Computed values

crystal; case; theory; remark; result
the reaction SiCl3OC(CH3)(CHC(CH3)(O))* → acac* + SiCl3* on Si-terminated NiSi2(111); acac: acetylacetonate; harmonic transition-state theory on r2SCAN+rVV10//rev-vdW-DF2; "the same calculation in rev-vdW-DF2 missed its lab check on barriers; a lower, chelated state may have been missed; only an estimate, as no saddle converged"; "base-10 logarithm of the forward reaction rate constant in s⁻¹ at 200 °C -1.4; base-10 logarithm of the forward reaction rate constant in s⁻¹ at 300 °C 1.1; base-10 logarithm of the forward reaction rate constant in s⁻¹ at 400 °C 2.9"
the reaction CCCCC* → CCCC* + C* on Al/Ir-terminated IrAl(110); -; harmonic transition-state theory on r2SCAN+rVV10//rev-vdW-DF2; the same calculation in rev-vdW-DF2 missed its lab check on barriers; "base-10 logarithm of the forward reaction rate constant in s⁻¹ at 200 °C -9.8; base-10 logarithm of the forward reaction rate constant in s⁻¹ at 300 °C -5.9; base-10 logarithm of the forward reaction rate constant in s⁻¹ at 400 °C -3.1; log10(k_rev/s⁻¹) at 300 °C, per site at unit coverages -3.4"
the reaction AlBr2Cl* → AlBr2* + Cl* on Al-terminated Al3Ta(110); -; harmonic transition-state theory on rev-vdW-DF2; "this method missed its lab check on barriers; no saddle was found on the path"; "base-10 logarithm of the forward reaction rate constant in s⁻¹ at 200 °C 9.0; base-10 logarithm of the forward reaction rate constant in s⁻¹ at 300 °C 9.9; base-10 logarithm of the forward reaction rate constant in s⁻¹ at 400 °C 10.5; log10 of the reactive sticking probability at 300 °C 0.0"
the reaction MoO2(NH2)Cl2* → MoO2(NH2)Cl* + Cl* on Mo/N-terminated β-Mo2N(001); -; harmonic transition-state theory on RPBE//rev-vdW-DF2; -; "base-10 logarithm of the forward reaction rate constant in s⁻¹ at 200 °C 12.1; base-10 logarithm of the forward reaction rate constant in s⁻¹ at 300 °C 12.2; base-10 logarithm of the forward reaction rate constant in s⁻¹ at 400 °C 12.3; log10(k_rev/s⁻¹) at 300 °C, per site at unit coverages 4.2"
RhCl(PF3)2* + AlH2* -> Rh(PF3)2* + AlH2Cl* on Al/Rh-terminated RhAl (110); -; harmonic transition-state theory on optB88-vdW//rev-vdW-DF2; "the same calculation in rev-vdW-DF2 missed its lab check on barriers; the barrier may be far too high, as the path may not begin at the reactant's lowest pose; no saddle was found on the path"; "log₁₀(k1/s⁻¹), forward step, per site with θ = 1 for each adsorbed reactant, T = 200 °C 6.6; log₁₀(k1/s⁻¹), forward step, per site with θ = 1 for each adsorbed reactant, T = 300 °C 7.8; log₁₀(k1/s⁻¹), forward step, per site with θ = 1 for each adsorbed reactant, T = 400 °C 8.7; log10(k_rev/s⁻¹) at 300 °C, per site at unit coverages -4.8"
the reaction MoOF4* + AlH3* → AlH3F* + MoOF3* on Mo(110); -; harmonic transition-state theory on RPBE//rev-vdW-DF2; "a reactant or product has no intact minimum; further bonds break past the saddle"; "log₁₀(k1/s⁻¹), forward step, per site with θ = 1 for each adsorbed reactant, T = 200 °C 6.4; log₁₀(k1/s⁻¹), forward step, per site with θ = 1 for each adsorbed reactant, T = 300 °C 7.4; log₁₀(k1/s⁻¹), forward step, per site with θ = 1 for each adsorbed reactant, T = 400 °C 8.2"
the reaction H2* → 2 H* on N/Ti-terminated TiN(100); -; harmonic transition-state theory on optB88-vdW//rev-vdW-DF2; the same calculation in rev-vdW-DF2 missed its lab check on barriers; "base-10 logarithm of the forward reaction rate constant in s⁻¹ at 200 °C 2.1; base-10 logarithm of the forward reaction rate constant in s⁻¹ at 300 °C 3.7; base-10 logarithm of the forward reaction rate constant in s⁻¹ at 400 °C 4.8; log10(k_rev/s⁻¹) at 300 °C, per site at unit coverages 8.5; log10 of the reactive sticking probability at 300 °C -9.4"
reaction cyclo[CH(SiCl3)CHCHCHCH]* → (Cp)* + SiCl3* on Ni/Si-terminated NiSi(010) (axes b < a < c); -; harmonic transition-state theory on rev-vdW-DF2; this method missed its lab check on barriers; "base-10 logarithm of the forward reaction rate constant in s⁻¹ at 200 °C -4.7; base-10 logarithm of the forward reaction rate constant in s⁻¹ at 300 °C -1.5; base-10 logarithm of the forward reaction rate constant in s⁻¹ at 400 °C 0.8; log10(k_rev/s⁻¹) at 300 °C, per site at unit coverages -5.5; log10 of the reactive sticking probability at 300 °C -1.2"